isolated neutral C–I atom pair, most stable electronic state found by scalar-relativistic r2SCAN -> energy of the highest occupied orbital at an internuclear distance of 1.1 Å -3.85 eV, energy of the highest occupied orbital at an internuclear distance of 1.2 Å -3.85 eV, energy of the highest occupied orbital at an internuclear distance of 1.3 Å -3.93 eV, energy of the highest occupied orbital at an internuclear distance of 1.4 Å -4.06 eV, energy of the highest occupied orbital at an internuclear distance of 1.5 Å -4.23 eV, energy of the highest occupied orbital at an internuclear distance of 1.6 Å -4.42 eV
an isolated pair of neutral Xe and Tl atoms, lowest electronic state found by scalar-relativistic r2SCAN -> energy of the highest occupied orbital at an internuclear distance of 0.9 Å -2.42 eV, energy of the highest occupied orbital at an internuclear distance of 1 Å -2.08 eV, energy of the highest occupied orbital at an internuclear distance of 1.1 Å -2.22 eV, energy of the highest occupied orbital at an internuclear distance of 1.2 Å -2.38 eV, energy of the highest occupied orbital at an internuclear distance of 1.3 Å -2.51 eV, energy of the highest occupied orbital at an internuclear distance of 1.4 Å -2.60 eV
isolated neutral Ne–Ba atom pair, most stable electronic state found by scalar-relativistic r2SCAN -> energy of the highest occupied orbital at an internuclear distance of 3.25 Å -3.16 eV, energy of the highest occupied orbital at an internuclear distance of 3.5 Å -3.19 eV
isolated neutral Ca–Au atom pair, most stable electronic state found by scalar-relativistic r2SCAN -> energy of the highest occupied orbital at an internuclear distance of 0.7 Å -2.83 eV, energy of the highest occupied orbital at an internuclear distance of 0.8 Å -2.66 eV, energy of the highest occupied orbital at an internuclear distance of 0.9 Å -2.72 eV, energy of the highest occupied orbital at an internuclear distance of 1 Å -2.82 eV, energy of the highest occupied orbital at an internuclear distance of 1.1 Å -2.85 eV, energy of the highest occupied orbital at an internuclear distance of 1.2 Å -2.82 eV
an isolated pair of neutral Pd and I atoms, lowest electronic state found by scalar-relativistic r2SCAN -> energy of the highest occupied orbital at an internuclear distance of 1.4 Å -5.56 eV, energy of the highest occupied orbital at an internuclear distance of 1.5 Å -5.40 eV, energy of the highest occupied orbital at an internuclear distance of 1.6 Å -5.33 eV, energy of the highest occupied orbital at an internuclear distance of 1.8 Å -5.32 eV, energy of the highest occupied orbital at an internuclear distance of 2 Å -5.39 eV, energy of the highest occupied orbital at an internuclear distance of 2.2 Å -5.50 eV
an isolated pair of neutral Rb and Au atoms, lowest electronic state found by scalar-relativistic r2SCAN -> energy of the highest occupied orbital at an internuclear distance of 0.35 Å -4.49 eV, energy of the highest occupied orbital at an internuclear distance of 0.4 Å -3.09 eV, energy of the highest occupied orbital at an internuclear distance of 0.45 Å -2.23 eV, energy of the highest occupied orbital at an internuclear distance of 0.5 Å -2.81 eV, energy of the highest occupied orbital at an internuclear distance of 0.6 Å -2.61 eV, energy of the highest occupied orbital at an internuclear distance of 0.7 Å -2.20 eV
isolated neutral B–Cd atom pair, most stable electronic state found by scalar-relativistic r2SCAN -> energy of the highest occupied orbital at an internuclear distance of 1.5 Å -5.00 eV, energy of the highest occupied orbital at an internuclear distance of 1.6 Å -4.88 eV, energy of the highest occupied orbital at an internuclear distance of 1.8 Å -4.82 eV, energy of the highest occupied orbital at an internuclear distance of 2 Å -4.63 eV, energy of the highest occupied orbital at an internuclear distance of 2.2 Å -4.47 eV
isolated neutral H–Mo atom pair, most stable electronic state found by scalar-relativistic r2SCAN -> energy of the highest occupied orbital at an internuclear distance of 0.25 Å -4.00 eV, energy of the highest occupied orbital at an internuclear distance of 0.3 Å -4.27 eV, energy of the highest occupied orbital at an internuclear distance of 0.35 Å -4.70 eV, energy of the highest occupied orbital at an internuclear distance of 0.4 Å -4.69 eV, energy of the highest occupied orbital at an internuclear distance of 0.45 Å -4.55 eV, energy of the highest occupied orbital at an internuclear distance of 0.5 Å -4.42 eV
an isolated pair of neutral P and Sc atoms, lowest electronic state found by scalar-relativistic r2SCAN -> energy of the highest occupied orbital at an internuclear distance of 0.45 Å -3.19 eV, energy of the highest occupied orbital at an internuclear distance of 0.5 Å -3.60 eV, energy of the highest occupied orbital at an internuclear distance of 0.6 Å -4.17 eV, energy of the highest occupied orbital at an internuclear distance of 0.7 Å -3.83 eV, energy of the highest occupied orbital at an internuclear distance of 0.8 Å -4.56 eV, energy of the highest occupied orbital at an internuclear distance of 0.9 Å -2.93 eV
isolated Zn⁰–Zn⁰ atom pair, most stable electronic state found by scalar-relativistic r2SCAN -> energy of the highest occupied orbital at an internuclear distance of 0.25 Å -6.59 eV, energy of the highest occupied orbital at an internuclear distance of 0.3 Å -5.99 eV, energy of the highest occupied orbital at an internuclear distance of 0.35 Å -3.53 eV, energy of the highest occupied orbital at an internuclear distance of 0.4 Å -2.87 eV, energy of the highest occupied orbital at an internuclear distance of 0.45 Å -2.22 eV, energy of the highest occupied orbital at an internuclear distance of 0.5 Å -2.36 eV
isolated neutral N–Se atom pair, most stable electronic state found by scalar-relativistic r2SCAN -> energy of the highest occupied orbital at an internuclear distance of 1.5 Å -4.80 eV
isolated neutral Mg–Ca atom pair, most stable electronic state found by scalar-relativistic r2SCAN -> energy of the highest occupied orbital at an internuclear distance of 0.9 Å -2.91 eV, energy of the highest occupied orbital at an internuclear distance of 1 Å -2.24 eV, energy of the highest occupied orbital at an internuclear distance of 1.1 Å -2.63 eV, energy of the highest occupied orbital at an internuclear distance of 1.2 Å -2.78 eV, energy of the highest occupied orbital at an internuclear distance of 1.3 Å -2.90 eV, energy of the highest occupied orbital at an internuclear distance of 1.4 Å -3.01 eV
isolated neutral Se–La atom pair, most stable electronic state found by scalar-relativistic r2SCAN -> energy of the highest occupied orbital at an internuclear distance of 2.2 Å -3.47 eV
isolated neutral H–Pt atom pair, most stable electronic state found by scalar-relativistic r2SCAN -> energy of the highest occupied orbital at an internuclear distance of 0.07 Å -6.20 eV, energy of the highest occupied orbital at an internuclear distance of 0.1 Å -6.22 eV, energy of the highest occupied orbital at an internuclear distance of 0.125 Å -6.23 eV, energy of the highest occupied orbital at an internuclear distance of 0.15 Å -6.24 eV, energy of the highest occupied orbital at an internuclear distance of 0.2 Å -6.25 eV, energy of the highest occupied orbital at an internuclear distance of 0.25 Å -6.26 eV
isolated neutral Pd–Hf atom pair, most stable electronic state found by scalar-relativistic r2SCAN -> energy of the highest occupied orbital at an internuclear distance of 0.8 Å -4.38 eV, energy of the highest occupied orbital at an internuclear distance of 0.9 Å -4.49 eV, energy of the highest occupied orbital at an internuclear distance of 1 Å -4.34 eV, energy of the highest occupied orbital at an internuclear distance of 1.1 Å -4.21 eV, energy of the highest occupied orbital at an internuclear distance of 1.2 Å -4.08 eV, energy of the highest occupied orbital at an internuclear distance of 1.3 Å -3.81 eV
isolated neutral Pd–Sb atom pair, most stable electronic state found by scalar-relativistic r2SCAN -> energy of the highest occupied orbital at an internuclear distance of 0.35 Å -3.18 eV, energy of the highest occupied orbital at an internuclear distance of 0.4 Å -4.83 eV, energy of the highest occupied orbital at an internuclear distance of 0.45 Å -4.18 eV, energy of the highest occupied orbital at an internuclear distance of 0.5 Å -5.31 eV, energy of the highest occupied orbital at an internuclear distance of 0.6 Å -4.63 eV, energy of the highest occupied orbital at an internuclear distance of 0.7 Å -3.20 eV